Calculated properties

MgCdZn4S6 (Cm)
functional: r²SCAN
energy of formation: -1.06 eV/atom

As1 Ga7 P2 Sb4 (R3m, no. 160)
functional: r²SCAN
energy of formation: -0.27 eV/atom

Ba2 O6 Pb1 Sn1 (P4/mmm, no. 123)
functional: r²SCAN
energy of formation: -2.17 eV/atom

Ag2 Al5 Cu2 Rh1 (Cm, no. 8)
functional: r2SCAN+rVV10
energy of formation: -0.28 eV/atom